AM05+U gives BaVO3 (P21/m) a net magnetic moment of 0.20 μB/atom.
SevenNet-0 (machine-learned potential) gives Sn3Ge4Si3 (Imm2, no. 44) (biaxially strained by -0.75% in the (001) plane) an energy relative to the unstrained cell of 0.553 meV/atom and a mean in-plane stress, positive in tension of -0.468 GPa.
PET-MAD-S 1.6 (machine-learned potential) predicts that Cs2NaBi (P63/mmc, no. 194) has a lowest optical phonon at the zone centre (negative if imaginary) of 28.33 cm⁻¹.
PET-MAD-S 1.6 (machine-learned potential) predicts that Ge5S2SeTe2 (R-3m) has a lowest optical phonon at the zone centre (negative if imaginary) of -135.5 cm⁻¹.
LDA predicts that V2MnAl (P42/mmc, no. 131) (with the lattice vectors of V2MoAl) has a density of states within about 0.2 eV of the Fermi level of 0.734 states/eV per atom.
OFR2 predicts that Zr4Cr2IrRh (P4/mmm, no. 123) has a net magnetic moment of 0.22 μB/atom.
PBEsol+DMFT predicts that IrCoNi2Al4 (Pmmm, no. 47) has a largest lasting moment of a d shell in the paramagnet of 0.389 μB, a largest instantaneous moment of a d shell of 1.357 μB and a mass enhancement of the quasiparticles of 1.425.
r2SCAN+rVV10 predicts that Mg2Ge3ZnS6 (P2/m, no. 10) has a computed band gap of 0.00 eV.
rev-vdW-DF2 predicts that Ta2Sn3SSe9 (P3m1, no. 156) has a density of states within about 0.4 eV of the Fermi level of 0.300 states/eV per atom.
r2SCAN gives Cr2W5 (C2/m, no. 12) (+2.4% biaxial strain in (010), no Poisson relaxation) (remark: doubtful) an energy relative to the unstrained cell of 35.82 meV/atom.
r2SCAN+SOC predicts that HfV3C3Si (R3m, no. 160) (with the lattice vectors of HfTa3C3Si) has a density of states within about 0.2 eV of the Fermi level of 0.788 states/eV per atom.
LDA predicts that Be2Ge2P3Sb (C2) (remark: doubtful: the gap is so narrow that the bands may be inverted) has a hole mass (harmonic mean over directions) of 0.196 m_e.